We ran r2SCAN+D3(BJ) on a neutral missing fluorine atom in SnCa₃F₂ [Cmcm, no. 63] (periodic cell with 24 atoms) and found that its cell spin magnetic moment is 1 μB and its maximum local spin moment is 0.042 μB.
We ran r2SCAN meta-GGA on BiCaO₂I(100) surface [I4mm, no. 107] (6.0-Å-thick slab) and found that its surface energy is 0.85 J m-2.
When Si4GeCSn2 [Pm] is calculated with DFT-LDA (remark: doubtful: it includes the strain energy of another functional's geometry), the formation energy is 0.36 eV/atom.
When Al substituting for Ge in SnGe4SiN8 [I-4] (1 in 8) is calculated with HSE06 hybrid DFT (remark: doubtful: the run may have ended in a false, metastable or unconverged electronic or spin state), the ΔE_sub is -0.84 eV.
We ran SevenNet-0 (machine-learned potential) on Sc₂YS₃ [P-3m1, no. 164] (remark: without LO-TO splitting) and found that its highest-frequency Γ mode without LO–TO splitting is 289 1/cm.
When GaAlMgO₄ [Imma, no. 74] is calculated with RPA@r2SCAN, the formation energy is -2.89 eV/atom.
When neutral antisite silicon on the germanium sublattice (site 1 of 3) in SnSi₇C₂Ge₆ [Imm2, no. 44] (periodic cell with 32 atoms) is calculated with GGA-PBEsol, the DOS near E_F (about ±0.4 eV) is 0.229 states/eV per atom.
We ran GGA-PBEsol on WIr3 [Pmmn] and found that its formation energy is -0.33 eV/atom.
When Ga₅ZnO₈ [I-4m2, no. 119] is calculated with r2SCAN meta-GGA, the lattice parameter along the a axis is 5.943 Å and the length of lattice vector c is 8.405 Å.
When BaLiP(11-20) surface [P-6m2, no. 187] (8.7-Å-thick slab) is calculated with GGA-PBEsol, the surface energy is 0.74 J m-2.
We ran r2SCAN meta-GGA on LaCoC2 [Cc] and found that its average C nearest-neighbor distance is 1.364 Å.
We ran GGA-PBEsol on a (010)-oriented film of BiTlRbCs (~9 Å thick, indexed on the ordered crystal's axes, outermost Rb replaced by Na) (remark: doubtful: the gap is so narrow that the bands may be crossed or inverted) and found that its calculated E_g is 0.14 eV.
We ran DFT-LDA on Al₄Ba₃(100) surface [Immm, no. 71] (11.4-Å-thick slab) and found that its DOS near E_F (about ±0.2 eV) is 1.050 states/eV per atom.
When Al2PSb [R3m] is calculated with HSE06 hybrid DFT, the volume is 24.7 Å^3/atom.
When antimony at the tellurium position (site 2 of 2) in ordered PbSe₀.₅Te₀.₅ [Imma, no. 74] (12.5% Sb doping) is calculated with r2SCAN meta-GGA (remark: doubtful: the moment doesn't fit the electron count, so bands are partly filled on this k-mesh), the cell spin magnetic moment is 0.652 μB and the maximum local spin moment is 0.120 μB.
When sulfur at the oxygen position (site 1 of 2) in ScLu₂YO₆ [R3, no. 146] (sublattice concentration 1/24) is calculated with DD-RSH-CAM, the calculated largest gap near E_F is 6.473 eV and the calculated energy gap between occupied and unoccupied states is 6.473 eV.
We ran DFT-LDA on Cu12AlSn3 [P-6m2] and found that its calculated E_g is 0.00 eV.
When the (100) surface of LaRhNiSnAs [P4/nmm] (4.3 Å film) is calculated with r2SCAN meta-GGA, the nearest-neighbor distance averaged over all atoms is 2.515 Å, the distance between the top and bottom atomic planes of the slab is 2.630 Å and the shortest nearest-neighbor distance is 2.326 Å.
When a (100)-oriented film of NiIr₃ (≈8 Å thick, Ir → Pt substitution at the outermost Ir sites) is calculated with r2SCAN meta-GGA (remark: doubtful), the electron work function is 5.32 eV.
We ran SOGGA on a neutral missing nickel atom in Ni₄TaP₂ [P4₂/mnm, no. 136] (periodic cell with 28 atoms) and found that its DOS near E_F (about ±0.4 eV) is 0.660 states/eV per atom.
When the (110) surface of Ir3CuAl4 [P4/mmm] (10.5 Å film) is calculated with GGA-PBEsol, the electron work function is 5.02 eV.
We ran HSE06 hybrid DFT on bismuth at the tin position in a sheet of SnNiTiS₃ (sublattice concentration 1/6) (remark: doubtful: it includes the strain energy of another functional's geometry) and found that its ΔE_sub is -0.04 eV.
When GaAlInAs₂Sb [P1, no. 1] is calculated with TASK, the conduction-band effective mass is 0.09 m_0.
When a neutral La vacancy in LaAuCu4 [F-43m] (24-atom cell, from the pure elements) is calculated with HSE06 hybrid DFT (remark: doubtful: it includes the strain energy of another functional's geometry), the ΔE_f is 3.49 eV.
We ran r2SCAN meta-GGA on a (10-10) film of Ti4Nb3Pt2 (about 8 Å thick (on the ordered crystal's own axes), with Pd for the outermost Pt) and found that its calculated E_g is 0.00 eV.
When Au₂BaSi(110) surface [I4₁/amd, no. 141] (3.8-Å-thick slab) is calculated with r2SCAN meta-GGA, the IP is 3.46 eV.
When a neutral missing palladium atom (site 3 of 4) in Au₂Pd₉Pt [P4/mmm, no. 123] (periodic cell with 24 atoms) is calculated with TM, the DOS near E_F (about ±0.4 eV) is 1.487 states/eV per atom.
We ran HSE06 hybrid DFT on Br substituting for I (site 2 of 2) in K2ScTlI6 [R3] (1 in 24) and found that its ΔE_sub is -0.54 eV.
When the (100) surface of Rh2InSn [I4/mmm] (4.4 Å film) is calculated with r2SCAN meta-GGA, the nearest-neighbor distance averaged over all atoms is 2.765 Å, the distance between the top and bottom atomic planes of the slab is 2.545 Å and the shortest nearest-neighbor distance is 2.751 Å.
We ran DFT-LDA on Cu₂MgSiS₄(100) surface [I-42m, no. 121] (13.4-Å-thick slab) and found that its EA is 4.82 eV.
We ran PET-OMat-S (machine-learned potential) on Mn₄MoV₅(110) surface [P4/mmm, no. 123] (8.1-Å-thick slab) and found that its surface energy is 2.79 J m-2.
We ran OFR2 on Ga₆Ni₄La [P-6m2, no. 187] and found that its volume is 14.7 Å^3/atom.